Computed values

ωB97X-D3(BJ) predicts that the transition state of the gas-phase oxidative addition Rh(acac)(cod) + Si2H6 → Rh(SiH3)2(acac)(cod) (singlet path; acac: acetylacetonate, cod: 1,5-cyclooctadiene) has a breaking-bond distance r(Si–Si) of 2.38 Å, a breaking-bond Si-Si bond order (Mayer) of 0.84, a Rh-Si distance (shorter forming bond) of 2.76 Å, a Rh-Si Mayer bond order (shorter forming bond) of 0.26, a Rh-Si distance (longer forming bond) of 2.92 Å and a Rh-Si Mayer bond order (longer forming bond) of 0.18.

B3LYP-D4/C-PCM predicts that the second intermediate in the aqueous cleavage of the Si-Si bond of Si(GeH3)2(OH)-SiH3 (a cluster model of SiGe) by F⁻ (3 further explicit waters, etchant at 1 mol/L, associative path; at this point: with the bond broken and a new group on the center) has a Si–Si distance to the leaving group of 4.122 Å, a Si–F distance to the incoming group of 1.646 Å and an angle of the new bond relative to the bond to the leaving group of 100 deg.

B3LYP-D4/C-PCM gives the first transition state in the aqueous cleavage of the Si-Si bond of Si(OH)F-Si on an edge of a ten-atom cage cut from silicon and capped with H, as on a (100) face (a cluster model of silicon) by F⁻ (3 further explicit waters, etchant at 1 mol/L, associative path; at this point: Si-F forms) a Si–Si distance to the leaving group of 2.350 Å, a magnitude of the imaginary frequency ν‡ of 89 cm^-1, a length of the partially formed Si-F bond of 2.361 Å and an angle of the bond being formed to the leaving-group bond of 84 deg.

B3LYP-D4/C-PCM predicts that the second intermediate in the aqueous cleavage of the Si-Si bond of Si(OH)F-Si on an edge of a ten-atom cage cut from silicon and capped with H, as on a (100) face (a cluster model of silicon) by HF2⁻ (3 further explicit waters, etchant at 1 mol/L, associative path; at this point: with the bond broken and a new group on the center) has a Si–Si distance to the leaving group of 4.242 Å.

B3LYP-D4/C-PCM predicts that the fourth transition state in the aqueous cleavage of the Si-Si bond of SiH3-SiH3 (a cluster model of silicon) by F⁻ (3 further explicit waters, etchant at 1 mol/L, associative path; at this point: H transfer) has a Si–Si distance to the leaving group of 4.245 Å and a magnitude of the imaginary frequency ν‡ of 1104 cm^-1.

B3LYP-D4/C-PCM predicts that the second intermediate in the aqueous cleavage of the Si-Si bond of SiH2(OH)-SiH2SiH3 (a cluster model of silicon) by OH⁻ (3 further explicit waters, etchant at 1 mol/L, associative path; at this point: with the bond broken and a new group on the center) has a Si–Si distance to the leaving group of 4.138 Å.

ωB97X-D3(BJ) predicts that the oxidative addition Ir(CH₂CHCH₂)(CO)₃(g) + Si₂H₆(g) → Ir(CH₂CHCH₂)(SiH₃)₂(CO)₃(g) has a length of the broken Si–Si bond at the product geometry of 3.10 Å, a product Mayer bond order (MBO) for the broken Si–Si bond of 0.18, a Ir-Si distance (shorter new bond in the product) of 2.41 Å, a Ir-Si Mayer bond order (shorter new bond in the product) of 0.70, a Ir-Si distance (longer new bond in the product) of 2.42 Å and a Ir-Si Mayer bond order (longer new bond in the product) of 0.70.

ωB97X-D3(BJ) gives the transition state of the gas-phase oxidative addition Ir(acac)(cod) + Si2H6 → Ir(SiH3)2(acac)(cod) (singlet path; acac: acetylacetonate, cod: 1,5-cyclooctadiene) a breaking-bond distance r(Si–Si) of 2.37 Å, a breaking-bond Si-Si bond order (Mayer) of 0.88, a Ir-Si distance (shorter forming bond) of 2.79 Å, a Ir-Si Mayer bond order (shorter forming bond) of 0.29, a Ir-Si distance (longer forming bond) of 3.07 Å and a Ir-Si Mayer bond order (longer forming bond) of 0.12.

B3LYP-D4/C-PCM gives the second intermediate in the aqueous cleavage of the Si-Si bond of Si(OH)-Si across the dimer of a nine-atom cage cut from Si(100) and capped with H (a cluster model of silicon) by HF (3 further explicit waters, etchant at 1 mol/L, associative path; at this point: with the bond broken and a new group on the center) a Si–Si distance to the leaving group of 4.027 Å, a Si–F distance to the incoming group of 1.638 Å and an angle of the new bond relative to the bond to the leaving group of 153 deg.

ωB97X-D3(BJ) predicts that gaseous Si(SiH3)F3⁻ (doublet, anion of: trifluoro(silyl)silane) (remark: the ion is at best metastable) has a distance between the Si atoms of 2.436 Å, a shortest center-to-ligand Si-F distance of 1.639 Å, a center-to-ligand d_max(Si–F) of 1.661 Å, a smallest F-Si-F angle (at the central atom) of 97 degrees, a largest F-Si-F angle (at the central atom) of 103 degrees and a smallest F-Si-Si angle (at the central atom) of 102 degrees.

B3LYP-D4/C-PCM predicts that the first transition state in the aqueous cleavage of the Si-Si bond of SiH3-SiH3 (a cluster model of silicon) by HF2⁻ with NH4⁺ (3 further explicit waters, etchant at 1 mol/L, its parts already together, associative path; at this point: Si-F forms) has a Si–Si distance to the leaving group of 2.395 Å, a magnitude of the imaginary frequency ν‡ of 122 cm^-1, a length of the partially formed Si-F bond of 2.226 Å and an angle of the bond being formed to the leaving-group bond of 179 deg.

B3LYP-D4/C-PCM predicts that the first transition state in the aqueous cleavage of the Si-Si bond of SiH2(SiH3)-SiH3 (a cluster model of silicon) by F⁻ with NH4⁺ (3 further explicit waters, etchant at 1 mol/L, its parts already together, associative path; at this point: Si-F forms) has a Si–Si distance to the leaving group of 2.340 Å, a magnitude of the imaginary frequency ν‡ of 96 cm^-1, a length of the partially formed Si-F bond of 2.224 Å and an angle of the bond being formed to the leaving-group bond of 86 deg.

B3LYP-D4/C-PCM gives the second transition state in the aqueous cleavage of the Si-Si bond of Si(OH)-Si across the dimer of a nine-atom cage cut from Si(100) and capped with H (a cluster model of silicon) by OH⁻ (3 further explicit waters, etchant at 1 mol/L, direct path with no adduct; at this point: H transfer) a Si–Si distance to the leaving group of 3.991 Å and a magnitude of the imaginary frequency ν‡ of 1277 cm^-1.

B3LYP-D4/C-PCM gives the second intermediate in the aqueous cleavage of the Si-Si bond of Si(OH)3-SiH3 (a cluster model of silicon) by NH3 (3 further explicit waters, etchant at 1 mol/L, associative path; at this point: with the bond broken and a new group on the center) a Si–Si distance to the leaving group of 4.109 Å, a Si–N distance to the incoming group of 1.837 Å and an angle of the new bond relative to the bond to the leaving group of 71 deg.

B3LYP-D4/C-PCM gives the second intermediate in the aqueous cleavage of the Si-Si bond of Si(OH)3-SiH3 (a cluster model of silicon) by F⁻ with NH4⁺ (3 further explicit waters, etchant at 1 mol/L, its parts already together, associative path; at this point: with the bond broken and a new group on the center) a Si–Si distance to the leaving group of 4.038 Å, a Si–F distance to the incoming group of 1.611 Å and an angle of the new bond relative to the bond to the leaving group of 154 deg.

B3LYP-D4/C-PCM gives the first intermediate in the aqueous cleavage of the Si-Si bond of SiH(OH)-SiH2 in the ring SiH(OH)(SiH2)3 (a cluster model of amorphous silicon) by OH⁻ (3 further explicit waters, etchant at 1 mol/L, associative path; at this point: adduct) a Si–Si distance to the leaving group of 2.349 Å.

B3LYP-D4/C-PCM predicts that the second transition state in the aqueous cleavage of the Si-Si bond of Si(OH)2F-SiH3 (a cluster model of silicon) by HF2⁻ (3 further explicit waters, etchant at 1 mol/L, associative path; at this point: Si-Si breaks) has a Si–Si distance to the leaving group of 3.213 Å and a magnitude of the imaginary frequency ν‡ of 172 cm^-1.

B3LYP-D4/C-PCM predicts that the third transition state in the aqueous cleavage of the Si-Si bond of SiF2-Si on an edge of a ten-atom cage cut from silicon and capped with H, as on a (100) face (a cluster model of silicon) by F⁻ (3 further explicit waters, etchant at 1 mol/L, associative path; at this point: H transfer) has a Si–Si distance to the leaving group of 4.217 Å and a magnitude of the imaginary frequency ν‡ of 729 cm^-1.

B3LYP-D4/C-PCM predicts that the third transition state in the aqueous cleavage of the Si-Si bond of Si(SiH3)2(OH)-SiH3 (a cluster model of silicon) by F⁻ (2 further explicit waters, etchant at 1 mol/L, associative path; at this point: H transfer) has a Si–Si distance to the leaving group of 4.068 Å and a magnitude of the imaginary frequency ν‡ of 700 cm^-1.

B3LYP-D4/C-PCM gives the intermediate in the aqueous cleavage of the Si-Si bond of Si(OH)3-SiH3 (a cluster model of silicon) by water (6 further explicit waters, in pure water, associative path; at this point: adduct) a Si–Si distance to the leaving group of 2.367 Å.

B3LYP-D4/C-PCM gives the third transition state in the aqueous oxidation of the Si-Si bond of Si(SiH3)2F-SiH3 (a cluster model of silicon) by HO2⁻ (3 further explicit waters, etchant at 1 mol/L, multistep oxidation; at this point: Si-O forms and Si-O breaks) a Si–Si distance to the leaving group of 2.334 Å, a magnitude of the imaginary frequency ν‡ of 34 cm^-1, a length of the partially formed Si-O bond of 2.776 Å and an angle of the bond being formed to the leaving-group bond of 46 deg.

B3LYP-D4/C-PCM gives the second transition state in the aqueous cleavage of the Si-Si bond of Si(OH)-Si under the dimer of a nine-atom cage cut from Si(100) and capped with H (a cluster model of silicon) by HF2⁻ (3 further explicit waters, etchant at 1 mol/L, associative path; at this point: Si-Si breaks) a Si–Si distance to the leaving group of 3.436 Å and a magnitude of the imaginary frequency ν‡ of 81 cm^-1.

B3LYP-D4/C-PCM gives the second transition state in the aqueous cleavage of the Si-Si bond of Si(SiH3)(PH2)(OH)-SiH3 (a cluster model of silicon with phosphorus) by HF (3 further explicit waters, etchant at 1 mol/L, associative path; at this point: Si-Si breaks and 2 H transfers) a Si–Si distance to the leaving group of 3.475 Å and a magnitude of the imaginary frequency ν‡ of 83 cm^-1.

B3LYP-D4/C-PCM gives the third transition state in the aqueous cleavage of the Si-Si bond of SiH(OH)-SiH2 in the ring SiH(OH)(SiH2)3 (a cluster model of amorphous silicon) by HF2⁻ (3 further explicit waters, etchant at 1 mol/L, associative path; at this point: 2 H transfers) a Si–Si distance to the leaving group of 4.234 Å and a magnitude of the imaginary frequency ν‡ of 922 cm^-1.